Simulation summary

Formula & Symmetry & Case & Theory & Remark & Volume [Å³/atom] \\
\hline
barium calcium cadmium antimonide (BaCaCdSb₂) & #36 & - & r2SCAN meta-GGA & - & 33.5 \\
GaBP₂ & #160 & +1% biaxial strain in the (0001) plane & r2SCAN meta-GGA & - & 16.1 \\
ZrSi₂CGe₂ & #44 & - & r2SCAN meta-GGA & - & 18.7 \\
SrCa₂SSe₂ & #71 & - & PET-OMat-S (machine-learned potential) & - & 27.0 \\
Mg₄Mn₄Si₃Ge & #107 & - & r2SCAN+rVV10 & not the ground state & 15.8 \\
tin carbide (SnC) & #136 & +0.5% uniaxial strain along [001] & r2SCAN meta-GGA & - & 16.9 \\
silver cadmium gallium telluride (AgCd₂GaTe₄) & #121 & - & PET-OMAD-S (machine-learned potential) & - & 32.1 \\
GaAl₂PBi₂ & #44 & - & r2SCAN meta-GGA & - & 27.6 \\
RbNa2TaSe4 & I-42m & at 4 GPa & PET-OMat-S (machine-learned potential) & - & 27.9 \\
LaSe2Cl2 & C2/m & - & rVV10 & - & 29.9 \\
barium yttrium lutetium oxide (Ba₄Y₃LuO₁₀) & #8 & - & MACE-MPA-0 (machine-learned potential) & - & 19.0 \\
MgAu2Se4 & I41/a & - & PBEsol0 & - & 21.5 \\